Task: estimate the PBEsol+U+V result for CoHf4(AsO4)6 (space group R-3) (element: Co).
Answer: mean Hubbard parameter U from linear-response calculations 7.85 eV, metal–ligand Hubbard ⟨V⟩ (LR) 1.05 eV and PBEsol+U+V d-orbital weight at the VBM 0.00 %